Calculations on Li4CuNF2 (space group Immm) with DD-PBE0 yield a computed VBM–CBM gap of 2.51 eV.

With PBEsol, we obtain for Be2Cd3STe4 (space group Imm2) (pressure: 4 GPa) a wavenumber of the lowest-lying optical phonon at the Brillouin zone centre (negative if imaginary) of 18.35 1/cm.